Q: What does r2SCAN+rVV10 give for RuO4 adsorbed on bare Pt(111) (coverage 0.94 per nm², intact)?
A: The shortest bond from adsorbate O to surface Pt is 2.02 Å and the largest change in Ru-O bond length on adsorption is 0.109 Å.